Computed values

| formula | symmetry | case | method | remark | result |
|---|---|---|---|---|---|
| amorphous gallium-zinc oxide (5:1 Ga:Zn) | - | O atom (bonded to 2 Ga and 1 Zn; 2.88 Å from the defect) at an O vacancy holding two H (charge 0; as two H on metals; the missing O was bonded to 3 Ga; nearest metals Ga at 1.8 Å, Ga at 2.1 Å, Ga at 2.2 Å, Ga at 3.1 Å and Zn at 3.4 Å) | HSE06 on r2SCAN geometries | such values missed their lab check; a learned potential made the glass | ¹⁷O C_Q 5.52 MHz |
| an extra Al atom in hydrogenated amorphous silicon, with 10% H | - | charge +1, mean over cells | DD-PBE0 on r2SCAN geometries | not checked against measurements; a learned potential made the glass; an electronic state is unsure; a saddle is unconfirmed; may be too low, as a lower state was found; a lower path may be missing | migration barrier over 10 Å from the lowest-energy site 1.70 eV |
| InGaZnO4 (amorphous, 6.9 surface OH per nm²) | - | C atom (in C2H5Ga; bonded to 2 H, C and Ga) of the adsorbed product of the step O-H* + O-GaEt2* → (O)2GaEt* + C2H6 (earlier: GaEt3 binds at O-H and loses Et as C2H6), coverage 0.86 per nm² | r2SCAN+rVV10 | one small patch, and a learned potential made the glass; the surface is metastable, as it has a lower form; the product may have lower forms | bonded C–H distance 1.09 angstrom; r(C-C) 1.53 angstrom; bonded C–Ga distance 1.94 angstrom; height relative to the topmost heavy atom of the surface before adsorption 1.0 angstrom |
| reaction Ir(C2H4)2(acac)* → Ir(C2H4)(acac)* + C2H4* on Ir(111) precovered with 2.5 acac per nm² | - | 1.61 nm² cell, acac: acetylacetonate | harmonic transition-state theory on RPBE//rev-vdW-DF2 | the barrier may be far too high, as the path may not begin at the reactant's lowest pose; may be too fast, as any rise to the separated fragments isn't counted; the reactant is unbound in this method, so this means little | log10(k1/s⁻¹), forward step, T = 200 °C -37.0; log10(k1/s⁻¹), forward step, T = 300 °C -28.7; log10(k1/s⁻¹), forward step, T = 400 °C -22.9 |
| prereaction complex for gas-phase formation of W(NH2)3F3 and HF from W(NH2)2F4 and NH3 by protonolysis | - | singlet | PBE0-D3(BJ)//ωB97X-D3(BJ) | not checked against measurements | enthalpy change from the free reactants at 298 K -55.1 kJ/mol |
| cleavage of Si2H6* to 2 SiH3* on Si-terminated tetragonal MoSi2(112) at 16.9 nm⁻² F precoverage | - | 1.24 nm² cell | RPBE//rev-vdW-DF2 | the layer has a lower arrangement that the search missed; the surface itself rearranges; the layer rearranges into a higher form than its reference, and a lower one may exist; may include a further rebuilding of the surface; only an estimate, as no saddle converged; it binds differently on the clean surface | ΔETS relative to the clean surface (gas-phase reference for both) 3.35 eV |
| amorphous gallium-zinc oxide (1:1 Ga:Zn) | - | Ga atom (neighbours O at 1.84, 1.84 and 1.87 Å; nearest metal Ga at 3.02 Å; 2.84 Å from the defect) with the most spin in its sphere at an O vacancy holding one H (charge 0; as H on metal; the missing O was bonded to 2 Ga and 2 Zn; nearest metals Zn at 1.8 Å, Ga at 2.1 Å, Zn at 2.6 Å, Ga at 2.8 Å and Zn at 3.1 Å) | LAK on r2SCAN geometries | not checked against measurements; a learned potential made the glass; it may ionize in a larger cell; the isotropic part lacks core polarization; this form is never the stable one in HSE06 | ⁶⁹Ga isotropic HFC constant 2674 MHz; principal hyperfine parameter Aii(⁶⁹Ga), smallest by absolute value 2612 MHz; ⁶⁹Ga HFC tensor principal value of intermediate magnitude 2613 MHz; largest-magnitude ⁶⁹Ga A-tensor principal component 2799 MHz |
| N on O's site near the interface of amorphous HfO2 on amorphous InGaZn4O7 | - | 2.9 Å into the amorphous InGaZn4O7 from interface 2, at a site bonded to 1 Ga + 3 Zn | r2SCAN | one site in one model; includes a wider rearrangement of the stack; not converged with the cell's size; its depth differs with its charge; the same calculation in HSE06 missed its lab check | effective correlation energy U_eff at charge state +4 1.02 eV; effective correlation energy U_eff at charge state +3 0.25 eV; effective correlation energy U_eff at charge state +2 -0.33 eV; effective correlation energy U_eff at charge state +1 0.18 eV; effective correlation energy U_eff at charge state 0 -0.28 eV |
| the gas-phase reaction CoCp2 + Si(NH2)4 → Co(NH2)Cp + Si(NH2)3(cyclo[CHCHCHCHCH]) | - | second reactant: a molecular model of an amino group; surface modeled: silicon nitride | transition-state theory with Eckart tunneling on PBE0-D3(BJ)//ωB97X-D3(BJ) | not checked against measurements; another of the model's groups binds in the highest saddle, which may lie too low; needs a change of spin, so may be far slower; a path in another spin may be far faster | quartet-channel log₁₀[k_HPL/(cm³ molecule⁻¹ s⁻¹)] at 100 °C -30.3; quartet-channel log₁₀[k_HPL/(cm³ molecule⁻¹ s⁻¹)] at 200 °C -27.1; quartet-channel log₁₀[k_HPL/(cm³ molecule⁻¹ s⁻¹)] at 300 °C -25.0; quartet-channel log₁₀[k_HPL/(cm³ molecule⁻¹ s⁻¹)] at 400 °C -23.5 |
| TiSi2 | Fddd | Ni randomly substituted for Ti, 11.9 per 100 lattice sites, or 36% of the Ti sites | PBEsol | - | atomic RMSD from ideal lattice sites 0.18 angstrom; largest principal strain against the perfect crystal at equal volume, in any cell, uncertain by up to 2 points 2.0 % |
| amorphous CaMgSi2O6 network | - | reaction Ca-O + H2 → Ca-H + H-O of one molecule with one Ca-O bond, mean over 3 typical bonds | r2SCAN on r2SCAN+rVV10 geometries | the same calculation in r2SCAN+rVV10 missed its lab check on reaction energies; a learned potential made the glass; the search is unsure in glasses with a metal; many such bonds gave no path; at some sites the attacked bond doesn't fully break; at some sites it includes a lasting rearrangement of the glass | energy of reaction from the separated gas molecule and glass, negative when energetically favored 2.29 eV |
| Ru(acac)2(CO)2 adsorbed on Ru/Si-terminated CsCl-type RuSi(110) | - | acac: acetylacetonate | detailed balance with unit sticking on rev-vdW-DF2 | this method missed its lab check on binding energies | log10 of the desorption rate constant in s⁻¹ at 400 °C 14.0 |
| Hf(NH3)I2 adsorbed on the Hf/N-terminated HfN(100) surface | - | - | RPBE//rev-vdW-DF2 | the same calculation in rev-vdW-DF2 missed its lab check | E_form using solid Hf and HI, NH3 and H2 gases as references -3.72 eV |
| bare hexagonal La2O3(0001) | - | O atom (in C5H7O2; bonded to C, and to 2 La of the surface) of reacted acetylacetone (enol) (split into C5H7O2 (on La) and H (on O)), coverage 0.83 per nm² | PBEsol ΔSCF on r2SCAN+rVV10 geometries | not checked against measurements; other products may be lower; a little less sure, as it converged slowly | shift in oxygen 1s binding energy from that of oxygen bonded to carbon in acetylacetone vapor -1.14 eV |
| the gas-phase ion-pair formation e⁻ + TaCl3(OiPr)2 → TaCl3(OiPr)⁻ + OiPr⁺ (rearranged) + e⁻ | - | - | r2SCAN-D4//ωB97X-D3(BJ) | not checked against measurements | minimum energy thermochemically required for the reaction at 0 K 8.59 eV |
| unsupported 6-cation-layer HfO2 (-111) slab cleaved from the monoclinic P21/c phase | - | with 2 H2O taken up on each face, doped with 2 N for O and 1 O vacancy per 44 Å² cell, dopants in the outermost cation layer | r2SCAN on r2SCAN+rVV10 geometries | the same calculation in r2SCAN+rVV10 missed its lab check | dopant segregation energy with respect to the film centre (negative if favourable) -2.135 eV per N |